First-principles data

HfZrO4 (hafnium zirconate) (space group Pc), Ti_{Hf}, μ_tot(q = +1) = 1 μB, μ_tot(q = 0) = 0 μB by DD-r2SCAN + one-dimensional multiphonon theory with HSE06 coupling (remark: the same atoms are lower as another defect; the host also self-traps holes; from an extrapolated curve; near or past the s-wave limit, so it only shows fast capture; such values missed their lab check badly, and real capture can be far faster) -> direct multiphonon capture cross-section at 300 K (hole capture at charge 0) 3.1e-14 cm²
gaseous Sn(OMe), name: methoxotin by G0W0@ωB97X-D3(BJ)//ωB97X-D3(BJ) (remark: not checked against measurements) -> binding energy of occupied level 1 (counted from the highest, with levels of like energy grouped) 6.8 eV, binding energy of occupied level 2 (counted from the highest, with levels of like energy grouped) 10.1 eV, binding energy of occupied level 3 (counted from the highest, with levels of like energy grouped) 10.3 eV, binding energy of occupied level 4 (counted from the highest, with levels of like energy grouped) 12.1 eV, binding energy of occupied level 5 (counted from the highest, with levels of like energy grouped) 12.7 eV, binding energy of occupied level 6 (counted from the highest, with levels of like energy grouped) 14.9 eV